DFT results

According to r²SCAN with HSE06 band edges, a sulfur-site vacancy (V(S)) in Ga4SnS7 (space group Pc) (Wyckoff position 2a (0.36, 0.42, 0.69)) has a unpaired electrons (charge +2) of 0.00, a unpaired electrons (charge 0) of 0.00, a unpaired electrons (charge -1) of 1 and a unpaired electrons (charge -2) of 0.00.
According to r²SCAN with HSE06 band edges, interstitial titanium (Ti(i)) in lithium niobate-type magnesium titanium trioxide (remark: further charges may be stable) has a unpaired electrons (charge +4) of 0.00, a unpaired electrons (charge +3) of 1 and a unpaired electrons (charge +2) of 0.00.